DFT results

Formula  Symmetry  System  Theory  Remark  Result
amorphous indium-gallium oxide (1:1 In:Ga)  -  O atom (bonded to 3 In and 1 Ga at 1.88 to 2.36 Å) (the lower in coupling of 2 such), defect-free, quenched sample 7  r2SCAN  such values missed their lab check; a learned potential made the glass  quadrupole coupling C_Q of ¹⁷O -2.29 MHz; field-gradient asymmetry η 0.79
a-Si3N4 surface model with 4.3 NH2 sites and 4.3 NH sites per nm²  -  etch step (*N)SiF3 + HF(g) → *NH + SiF4(g) (HF breaking the last Si-N back bond, with a neighbouring group of the surface as the proton's relay; once the site has reacted with 2 HF; the site also has a dative bond to *NH2), at the Si that starts bonded to F at 1.61, F at 1.61, F at 1.63, N at 1.73 and N at 2.15 Å, whose 1.73 Å bond breaks, 1.16 nm² cell  r2SCAN+rVV10  one patch of a glass that a learned potential made; one site of one small amorphous model; the saddle covers only part of the step; the surface is metastable, as it has a lower form  zero-point correction to the activation barrier (from the adsorbed state) -0.06 eV; zero-point correction to the transition-state energy (relative to the separated reactants) 0.01 eV
oxygen vacancy near the a-Al2O3/a-SiO2 interface  -  1.7 Å into the amorphous SiO2 from interface 1  r2SCAN  one site in one model; a metastable level in HSE06; the same calculation in HSE06 missed its lab check  transition level above valence band of amorphous Al2O3 (+2/+1) 2.09 eV; transition level above valence band of amorphous Al2O3 (+1/0) 1.50 eV
amorphous TiSi2O6 network  -  one Ar atom  PBE0-D3(BJ) on r2SCAN+rVV10 geometries  not checked against measurements; a learned potential made the glass  barrier to permeation (highest point of the easiest path through the glass, relative to the free gas, median over 5 cells) 1.43 eV
HfSiO4  I41/amd, No. 141  copper atom occupying a hafnium lattice site, charge -1, spin 1, about C2v symmetry, nucleus: Si with 4 O at 1.63 Å, 3.39 Å from the atom with the most spin, mean of 2 alike  PBEsol on HSE06 geometries  -  net spin on the atom (in its Voronoi cell) 0.004 electrons
hydroxylated monoclinic HfO2(001), with 7.6 bridging OH per nm²  -  band of the O-H stretch of OH bonded to two Hf (2 modes per cell) at the reacting site after the step O-H* + O-HfCl3* → (O)2HfCl2* + HCl (earlier: HfCl4 binds at O-H and loses Cl as HCl; one surface proton had also moved), 1.1 nm² cell  r2SCAN+rVV10  the product may have lower forms  mean length of the stretching bonds 0.960 Å; Cartesian force constant between the bond's two atoms (along the bond) 49.7 eV/Å²
amorphous In-Ga-Zn oxide (In:Ga:Zn = 5:1:3)  -  O atom (bonded to 2 In and 2 Zn; 3.25 Å from the defect) at an O vacancy holding one H (charge +1; as H on metal; the missing O was bonded to 1 In, 1 Ga and 1 Zn; nearest metals Ga at 1.7 Å, Zn at 1.8 Å, In at 2.3 Å, Zn at 3.4 Å and In at 3.5 Å)  HSE06 on r2SCAN geometries  such values missed their lab check; a learned potential made the glass  quadrupole coupling C_Q of ¹⁷O -1.58 MHz
amorphous GeSe network  -  reaction Ge-Se + HF → Ge-F + H-Se of one molecule with one Ge-Se bond, at one 2.37 Å bond picked as typical, with the attacked Ge bonded to 2 Se and 2 Ge, and the leaving Se to 2 Ge at an angle of 107° to the bond, at the transition state  r2SCAN+rVV10  a learned potential made the glass  Bader charge of the attacked Ge 0.69 e; Bader charge of the leaving Se -0.21 e; Bader charge of the molecule's F -0.81 e; Bader charge of the transferred H -0.01 e
F-terminated Si(100)-(2×1) (one F per dimer atom)  -  Si atom (in H8NSi3; bonded to 3 H and N; one of 2 alike) of reacted trisilylamine (split into FH8NSi3 (with F from the slab, with no bond to the surface) and H (on Si)), coverage 0.85 per nm²  r2SCAN+rVV10  other products may be lower  shortest bond length Si-H 1.48 Å; longest bond length Si-H 1.49 Å; bond length Si-N 1.75 Å; height above the adsorbate-free surface's top heavy atom 2.0 Å
W  Im-3m  Be migration by the vacancy mechanism, on W's site, paired with a vacancy of W  r2SCAN  -  Bader charge of Be (in the lowest state) 1.00 e; magnetic moment of Be (in the lowest state) 0 μB; relaxation volume (in the lowest state) -9.2 Å³; shortest Be-W distance (in the lowest state) 2.72 Å
SiBrI3(ads) → SiI3(ads) + Br(ads) on clean Si-terminated ZrSi2(021), axes c < a < b  -  -  harmonic transition-state theory on r2SCAN+rVV10//rev-vdW-DF2  the same calculation in rev-vdW-DF2 missed its lab check on barriers; the surface itself rearranges; only an estimate, as no saddle converged  log10 of the backward rate constant in s⁻¹ (300 °C, per site at unit coverages) -6.5; log10 of the reaction probability per collision from the gas (300 °C) -0.6
4H-SiC  P63mc  B on C's site next to interstitial F, 4H polytype, charge -1, spin 1/2, on the quasi-cubic site of C, about Cs symmetry, nucleus: B with 4 Si at 1.91 to 2.03 Å and 1 F at 2.14 Å, part of the defect and with the most spin  DD-PBE0 on HSE06 geometries  this charge is never the stable one  isotropic ¹¹B hyperfine coupling a 27.6 MHz; axial ¹¹B hyperfine coupling b (A∥ = a + 2b) 29.2 MHz; quadrupole coupling eQVzz/h of ¹¹B 2.02 MHz; net spin on the atom (in its Voronoi cell) 0.401 electrons
bulk PdCl2  Pnnm  etch reaction PdCl2(s) + HBr(g) → PdClBr(g) + HCl(g)  HSE06-D3(BJ)//r2SCAN+rVV10  only r2SCAN+rVV10 has a lab check's verdict; another spin state is close in energy  overall reaction energy per atom removed 2.77 eV
amorphous form of InGaZnO4  -  Zn atom (neighbours O at 1.94, 2.01 and 2.04 Å; H at 1.68 Å; nearest metal In at 2.94 Å; 1.68 Å from the defect) at an O vacancy holding one H (charge -1; as H on metal; the missing O was bonded to 3 In and 1 Zn; nearest metals In at 1.7 Å, Zn at 1.7 Å, In at 2.1 Å, In at 2.5 Å and Ga at 3.6 Å)  LAK on r2SCAN geometries  such values missed their lab check; a learned potential made the glass; it may ionize in a larger cell; metals trap two of the electrons, and in HSE06 such forms are almost never as stable as charge +1  quadrupole coupling C_Q of ⁶⁷Zn 13.5 MHz; field-gradient asymmetry η 0.51
TaN(100) (cubic, clean, distorted)  -  surface Ta atom (bonded to 5 N, and to S of the adsorbate; 0.6 Å below the adsorbate-free surface's top heavy atom) beside intact adsorbed MeSH, coverage 0.65 per nm²  r2SCAN ΔSCF on r2SCAN+rVV10 geometries  its lab check passed, but had no case like this; the thin slab distorts; the surface is metastable, as it has a lower form; the slab is probably too thin, so it may be 0.4 eV off  core-level Ta 4f7/2 binding-energy shift (relative to the substrate's own line) -0.14 eV; initial-state part of the Ta 4f7/2 shift (relative to the substrate's own line) -0.24 eV; final-state (screening) part of the Ta 4f7/2 shift (relative to the substrate's own line) 0.10 eV
MoP  P-6m2, No. 187  C trapped at a vacancy of Mo, C next to 3 P and 1 Mo, including the vacancy's formation, C taken from diamond, removed Mo referred to the pure element  r2SCAN+rVV10 on rescaled r2SCAN geometries  not checked against measurements  solution energy (without zero-point energy) 4.56 eV
amorphous In-Ga-Zn oxide (In:Ga:Zn = 2:1:3)  -  O atom (of a hydroxyl; neighbours In at 2.16 Å (which has 6 O), In at 2.20 Å (6 O), In at 2.36 Å (6 O); H at 0.975 Å; 0.98 Å from the defect) at interstitial H (charge +1; as a hydroxyl; nearest metals In at 2.5 Å, Zn at 2.6 Å, In at 2.6 Å, Zn at 2.7 Å and Zn at 2.8 Å)  HSE06 ΔSCF on r2SCAN geometries  a learned potential made the glass; without the cell's charged background, about 0.2 eV higher per unit of positive charge  core-level O 1s binding-energy shift (relative to its element's mean in the defect-free film) 1.64 eV
S at the Σ7 (0001) twist grain boundary in hcp Ru  -  one solute atom per 1.33 nm²  r2SCAN  only its sign was checked against measurements  Rice-Wang change in the work of separation per solute atom (negative if embrittling) (solute at its most stable site on either fracture surface) -3.31 eV; change in the work of separation per area (solute at its most stable site on either fracture surface) -0.40 J/m²
metal-insulator-metal stack (amorphous HfO2, Ti3AlC(001) electrodes)  -  O atom (bonded to 1 Ti at 2.00 Å and 2 Hf at 2.00 to 2.04 Å; 4.1 Å from the defect's centre; 2.0 Å into the amorphous HfO2 from the electrode's outer plane) at a C vacancy (2.0 Å into the electrode from the electrode's outer plane) in a stack  LAK ΔSCF on r2SCAN geometries  atoms' shifts narrowly missed their lab check; one small model of the interface; the stack's own moments are left out  core-level O 1s binding-energy shift (relative to the same atom without the defect) -0.05 eV
wurtzite GaN  -  hydrogen-arsenic pair (H_i–As_N), charge 0, spin 1/2, about Cs symmetry, nucleus: N with 4 Ga at 1.90 to 1.96 Å, 1.96 Å from the atom with the most spin, mean of 2 alike  HSE06  this charge is never the stable one  principal ¹⁴N hyperfine value (smallest in size) 25.4 MHz; principal ¹⁴N hyperfine value (middle in size) 25.4 MHz; principal ¹⁴N hyperfine value (largest in size) 34.5 MHz; core-polarization part of the isotropic ¹⁴N hyperfine coupling -2.51 MHz
HfZrO4  Pc, No. 7  tantalum-nitrogen pair (Ta_Hf–N_O), polar orthorhombic phase, Hf and Zr in alternate (001) planes, charge 0, on the O site with 2 Hf at 2.13 to 2.25 Å and 2 Zr at 2.13 to 2.26 Å  r2SCAN  -  Bader charge of O (one atom 2.1 Å from the defect's centre) -1.30 e; Bader charge of O (mean over 2 atoms 2.2 Å from the defect's centre) -1.32 e; Bader charge of O (mean over 2 atoms 2.6 Å from the defect's centre) -1.30 e; Bader charge of Zr (mean over 2 atoms 2.7 Å from the defect's centre) 2.63 e; Bader charge of Hf (one atom 2.7 Å from the defect's centre) 2.63 e; Bader charge of O (one atom 2.9 Å from the defect's centre) -1.30 e
insertion SiH3N(CH3)2(g) + GeH2(g) → CH3N(CH3)SiH2GeH3(g)  -  -  ωB97X-D3(BJ)  -  Si-H distance (broken bond, in the product) 3.27 Å; Si-H Mayer bond order (broken bond, in the product) 0.00; Si-Ge distance (new bond in the product) 2.38 Å; Si-Ge Mayer bond order (new bond in the product) 0.94; Ge-H distance (new bond in the product) 1.54 Å; Ge-H Mayer bond order (new bond in the product) 0.96
InGaZnO4 (R3m) with Tl on 11.1% of the Zn sites (1.4×10²¹ cm⁻³)  -  crystal with Ga and Zn in separate layers, periodic array of neutral dopants, at the undoped r2SCAN lattice, no spin-orbit coupling  HSE06 on r2SCAN geometries  not checked against measurements  Fermi level above the conduction band edge (undoped host with as many electrons in rigid bands) 1.329 eV; density of states at the Fermi level (undoped host with as many electrons in rigid bands) 2e+21 per eV per cm³
bare tetragonal SrTiO3(001), TiO2-ended  -  ordered monolayer of the phosphonic acid C4H11O3P (R-PO(OH)2 → RPO3H* + H*, R = butyl, H* on a surface anion)  optB88-vdW on rev-vdW-DF2 geometries  not checked against measurements; a small difference, which magnifies errors; at one density or more, a proton has passed between the heads, so the equation gives their average form  reaction energy per added molecule (on going from 3.30 to 4.95 per nm², negative if favourable) -1.6 eV
bilayer of ZrSSe (Se-Zr-S from the bottom) on GaSe in AbbA AbC stacking  -  sites lettered from the bottom, anions in capitals, strained to a common lattice  optB86b-vdW  not checked against measurements  electrostatic potential step (vacuum above minus below) -116.6 mV
elementary step PF3* → PF2* + F* at the Co/Si-terminated (110) surface of CoSi2  -  -  optB88-vdW//rev-vdW-DF2  not checked against measurements  reaction energy (each species adsorbed separately) 0.02 eV
Si–O scission in Si(OH)3-OH by HF2⁻(aq)  -  2 further explicit waters, etchant at 1 mol/L, associative path  r2SCAN-D4/SMD//B3LYP-D4  this method missed its lab check  Gibbs energy of the reactant complex relative to the separated reactants (25 °C) -3.1 kJ/mol; Gibbs energy of the first transition state relative to the separated reactants (Si-F forms, 25 °C) 43.5 kJ/mol; Gibbs energy of the intermediate relative to the separated reactants (adduct, 25 °C) 22.1 kJ/mol; Gibbs energy of the second transition state relative to the separated reactants (Si-O breaks and H transfer, 25 °C) 36.0 kJ/mol; Gibbs energy of the product complex relative to the separated reactants (25 °C) -13.9 kJ/mol
bare Mo(110) surface  -  band of the Al-C stretch of CH3 bonded to Al (mixed with the rock of CH3 bonded to Al; one mode per cell) at the reacting site after the step AlMe2(OiPr) → AlMe(OiPr)* + Me*, 1.1 nm² cell  PBEsol  the product may have lower forms  mean length of the stretching bonds 1.966 Å
transition state for gas-phase ligand exchange between TaI5 and TiCl4 to give TaClI4 and TiCl3I  -  singlet path, step 2 of 2  ωB97X-D3(BJ)  -  magnitude of the imaginary frequency 28 cm-1; I-Ti distance (additional bond between the two reactants) 2.79 Å; I-Ti Mayer bond order (additional bond between the two reactants) 0.66; total Hirshfeld charge on the first reactant's atoms 0.19 e
diffusion of the pair of substitutional P and a vacancy on Al sites along the Σ3 (111)[1-10] symmetric tilt grain boundary in CsCl-type IrAl  -  -  RPBE  not checked against measurements  migration barrier (along [1-10]) 1.57 eV; migration barrier (along [11-2]) 1.57 eV; migration barrier in the easiest direction minus the bulk's -0.75 eV; migration barrier in the easiest direction minus the bulk's, plus the segregation energy -1.22 eV
BN  F-43m, No. 216  carbon-carbon pair (C_N–C_N), in its lowest form at each charge  r2SCAN  not checked against measurements  lowest principal value of the elastic dipole (positive if it expands the crystal) (charge 0) -7.0 eV; middle principal value of the elastic dipole (positive if it expands the crystal) (charge 0) 13.8 eV; highest principal value of the elastic dipole (positive if it expands the crystal) (charge 0) 19.7 eV
TiN(100) surface with one Ti atom 4.2 Å below it replaced by Ir  -  -  rev-vdW-DF2  -  height of Ir above the clean surface's top atoms -4.34 Å; displacement of Ir from the lattice site 0.10 Å; distance from Ir to the nearest N 2.10 Å; distance from Ir to the nearest Ti 2.96 Å; Bader charge of Ir 0.76 e; largest displacement of a host atom 0.16 Å